r2SCAN ΔSCF on r2SCAN+rVV10 geometries run on α-cristobalite SiO₂(101) surface with 2.4 OSi(CH3)3 and 2.4 OH groups per nm², Sn atom (bonded to 4 Cl, and to O of the surface) of intact adsorbed SnCl4, areal coverage of 0.61 per square nanometer (remark: its lab check passed, but had no case like this; one of several forms of this termination; its calibration, in a metal, may not carry over; less sure, as electrons probably drifted into a level that the hole pulls down) finished: core-level Sn 3d5/2 binding energy (from the vacuum level of the adsorbate-free surface, calibrated to one measured line) = 493.25 eV
HSE06 ΔSCF on r2SCAN+rVV10 geometries run on Si(100)-2×1 surface saturated with H–Si–Si–OH dimers, all oriented the same way within a row, Sn atom (in Cl3Sn; bonded to 3 Cl, and to Si of the surface) of reacted SnCl4 (split into Cl3Sn (on Si) and Cl (on Si)), areal coverage of 0.85 per square nanometer (remark: its lab check passed, but had no case like this; the surface is metastable, as it has a lower form; its calibration, in a metal, may not carry over; other products may be lower; less sure, as electrons probably drifted into a level that the hole pulls down) finished: core-level Sn 3d5/2 binding energy (from the vacuum level of the adsorbate-free surface, calibrated to one measured line) = 491.72 eV
r2SCAN ΔSCF on r2SCAN+rVV10 geometries run on bare C54-TiSi2(001), Sn atom (bonded to 2 N, and to 2 Si of the surface) of intact adsorbed Sn(NMe2)4, coverage 0.64 per nm² (remark: its lab check passed, but had no case like this; the thin slab distorts; the surface is metastable, as it has a lower form; partly dissociated, with a bond stretched by over 18%; its calibration, in a metal, may not carry over; at best metastable, as a reacted form is lower) finished: core-level Sn 3d5/2 binding energy (from the Fermi level, calibrated to one measured line) = 485.80 eV
r2SCAN ΔSCF on r2SCAN+rVV10 geometries run on adsorbate-free Cu(111), Sn atom (in H2Sn; bonded to 2 H, and to 3 Cu of the surface) of reacted SnH4 (split into H2Sn (on Cu) and 2 × H (on Cu)), areal coverage of 1.14 per square nanometer (remark: its lab check passed, but had no case like this; its calibration, in a metal, may not carry over; other products may be lower) finished: core-level Sn 3d5/2 binding energy (from the Fermi level, calibrated to one measured line) = 484.92 eV